With RPBE, we obtain for diffusion of the interstitial O along the coincidence interface of tetragonal MoSi2(110) with TiN(001) (6:12 coincidence cell, rotation angle 1.7°, TiN strained by 2.7% and -3.8%) (remark: the same calculation in r2SCAN missed its lab check; an idealized interface) an E$_{m}$ along [$\bar{1}$11] of 0.82 eV, an activation energy for in-plane migration normal to [$\bar{1}$11] of 0.82 eV, a minimum migration barrier over directions, relative to the bulk value of 0.00 eV and a migration barrier in the easiest direction minus the bulk's, plus the segregation energy of -3.12 eV.

Calculations on an ordered monolayer of the alcohol C8H18O (R-OH → RO* + H*, R = octyl, H* on a surface anion) on clean rutile TiO$_{2}$(110) (coverage 2.61 molecules nm⁻², 1 per surface cell) with optB88-vdW on rev-vdW-DF2 geometries (remark: not checked against measurements; sensitive to the slab's thickness) yield an energy of reaction per attached molecule starting from the unfunctionalised substrate and the gas (negative if downhill) of -2.03 eV.

With LAK on r²SCAN geometries, we obtain for an O atom (neighbours Ga at 1.82 Å (which has 4 O), In at 2.11 Å (6 O), In at 2.30 Å (5 O); 3.31 Å from the defect) at an O vacancy holding one H (charge +1; as H on metal; the missing O was bonded to 4 In; nearest metals In at 2.0 Å, In at 2.0 Å, In at 2.3 Å, In at 3.6 Å and In at 3.6 Å) in amorphous In-Ga-Zn oxide (In:Ga:Zn = 5:1:3) (remark: such values missed their lab check; a learned potential made the glass) a ¹⁷O NMR quadrupolar coupling parameter C_Q of 5.31 MHz and an EFG asymmetry parameter η of 0.62.

Calculations on CF$_{3}$CHO* → CF$_{3}$CO* + H* on Ir(111) precovered with 2.9 I/nm² (1.03 nm² surface supercell) with RPBE//rev-vdW-DF2 (remark: only an estimate, as no saddle converged) yield an activation energy from the adsorbed reactant of 0.15 eV and a reverse activation barrier from the separately adsorbed products of 0.57 eV.

Calculations on CH3CC adsorbed on Ru/Si-terminated CsCl-type RuSi(110) precovered with 14.4 Si per nm² (0.97 nm² cell) with optB88-vdW//rev-vdW-DF2 (remark: the same calculation in rev-vdW-DF2 missed its lab check on clean surfaces) yield a formation energy relative to CH$_{4}$(g) and H$_{2}$(g) of 3.49 eV and an adsorption energy penalty vs. the clean surface (positive = weaker binding) of -0.10 eV.

With DFT-PBEsol, we obtain for P solute atom in the Σ9 (114)/[1$\bar{1}$0] symmetric tilt GB of face-centred cubic Cu (one solute per 1.08 nm² of boundary area) (remark: the same calculation in r2SCAN missed its lab check) a min E$_{seg}$ vs. substitutional solute in bulk Cu (E$_{seg}$ < 0: segregation favored) of -0.37 eV.

Calculations on gaseous Sn(OtBu)3 (name: tris(tert-butoxo)tin) with G0W0@ωB97X-D3(BJ)//ωB97X-D3(BJ) (remark: not checked against measurements) yield an ionization energy of occupied level 19, counted from the highest, degenerate levels grouped of 18.7 eV, an ionization energy of occupied level 20, counted from the highest, degenerate levels grouped of 22.3 eV, an ionization energy of occupied level 21, counted from the highest, degenerate levels grouped of 24.6 eV, an ionization energy of occupied level 22, counted from the highest, degenerate levels grouped of 29.7 eV and an ionization energy of occupied level 23, counted from the highest, degenerate levels grouped of 30.2 eV.

With HSE06 on r²SCAN geometries, we obtain for an O atom (bonded to 3 In and 1 Zn; 2.93 Å from the defect) at an O vacancy (charge 0; the missing O was bonded to 4 In; nearest metals In at 1.4 Å, In at 2.1 Å, In at 2.2 Å, In at 2.5 Å and In at 3.8 Å) in amorphous indium gallium zinc oxide with an atomic ratio of In:Ga:Zn = 10:1:1 (remark: such values missed their lab check; a learned potential made the glass; it may ionize in a larger cell) a ¹⁷O NMR quadrupolar coupling parameter C_Q of 2.34 MHz.

Calculations on solid Yb(C12H26N5)(C5H5)2 (C12H26N5 has SMILES CC(C)N=C(N=C(N(C)C)N(C)C)[N-]C(C)C) (crystal of discrete molecules packed in P$\bar{1}$, 2 f.u. in the primitive cell) with r²SCAN-D4//rev-vdW-DF2 (remark: the same calculation in rev-vdW-DF2 missed its lab check on differences between like compounds) yield a static-lattice sublimation energy of 129.6 kJ mol⁻¹, an enthalpy of sublimation at 298 K, estimated as the static sublimation energy minus 2RT of 124.6 kJ mol⁻¹ and a dispersion component (D4) of the static energy of sublimation of 90.0 kJ mol⁻¹.

Calculations on Sn$_{Hf}$–Ti$_{Hf}$ in monoclinic HfO$_{2}$ [No. 14] (charge -1, spin 1/2, about C1 symmetry, nucleus: Hf with 7 O at 2.05 to 2.25 Å, 3.38 Å from the atom with the most spin) with DFT-HSE06 (remark: hardly checked against measurements for such a metal; the isotropic part lacks core polarization) yield a ¹⁷⁷Hf Fermi contact hyperfine interaction of 9.80 MHz and a ¹⁷⁷Hf anisotropic hyperfine parameter b (A∥ = a + 2b) of -0.24 MHz.

With rev-vdW-DF2, we obtain for adsorbed RhH(CO)$_{4}$ on Rh(111) with preadsorbed H at 9.9 atoms/nm² (1.01 nm² surface supercell) (remark: this method missed its lab check on clean surfaces; an adsorbed state may be short-lived; it may split as it lands; a bond is so stretched that an adsorbate may be little more than its pieces) an adsorption energy penalty vs. the clean surface (positive = weaker binding) of 0.32 eV.

Calculations on the dissociation of adsorbed SiCl$_{2}$N(CH$_{3}$)$_{2}$ to adsorbed SiClN(CH$_{3}$)$_{2}$ and Cl on Sc/Si-terminated ScSi(010) (unit cell with c < a < b) with r²SCAN+rVV10//rev-vdW-DF2 (remark: the same calculation in rev-vdW-DF2 missed its lab check; the saddle has no imaginary mode on a rigid slab) yield an activation energy from the adsorbed reactant of 0.01 eV.

With RPBE on r²SCAN geometries, we obtain for the S primary knock-on atom (PKA) in Mo1 S2 (2H stacking, CN = 3 (Mo), 150-atom cell, 0 K, cell parameters from r2SCAN+rVV10, launched about 3° from a bond line, towards the bonded atom, 3° off the nearest bond, 47° to c, miss distance 0.1 Å from the Mo atom 2.4 Å in front, one MD trajectory, 24.8 eV PKA) (remark: not checked against measurements) a max. PE over trajectory frames (perfect lattice taken as zero) of 19.21 eV.

Calculations on a 5-layer stack of InSe in AbbA BccB CaaC BccB CaaC stacking (stacking sequence read from the bottom up, capital letters denote anions) with rev-vdW-DF2 with spin-orbit coupling (remark: not checked against measurements) yield a CBM energy at the Γ point referenced to the top-surface vacuum level of -5.064 eV, a layer-projected weight of the conduction band minimum (CBM) on layer 1 from the bottom of 17 %, a layer-projected weight of the conduction band minimum (CBM) on layer 2 from the bottom of 21 %, a layer-projected weight of the conduction band minimum (CBM) on layer 3 from the bottom of 24 %, a layer-projected weight of the conduction band minimum (CBM) on layer 4 from the bottom of 21 % and a layer-projected weight of the conduction band minimum (CBM) on layer 5 from the bottom of 18 %.

Calculations on an ordered monolayer of the thiol C8H18S (R-SH → RS* + ½ H2, R = octyl) on (111) face of bare aluminum with BEEF-vdW on rev-vdW-DF2 geometries (remark: not checked against measurements; a thicker slab binds a little more weakly; a small difference, which magnifies errors) yield a differential reaction energy per molecule from 3.63 to 4.15 molecules/nm² (negative = favorable) of -0.9 eV and a differential reaction energy per molecule from 4.15 to 4.84 molecules/nm² (negative = favorable) of -0.6 eV.

With LAK with a full core hole on r²SCAN geometries, we obtain for an O atom (of a hydroxyl; neighbours Ga at 2.02 Å (which has 5 O), Ga at 2.15 Å (5 O), In at 2.32 Å (6 O); H at 0.991 Å; 0.99 Å from the defect) at interstitial H (charge +1; as a hydroxyl; nearest metals Ga at 2.5 Å, Ga at 2.6 Å, In at 2.8 Å, Ga at 2.8 Å and Ga at 2.8 Å) in amorphous In-Ga-O with In:Ga = 1:5 (broadened by 1 eV, energy scale aligned to the experimental peak of ZnO) (remark: not checked against measurements; a learned potential made the glass; includes a lasting rearrangement of the glass) a maximum cross-section σ$_{max}$ of the 1st of 2 O K-edge absorption peaks of 1.22 Mb and an O K-edge XAS intensity at the top of peak 2 of 2 (as a cross section) of 1.04 Mb.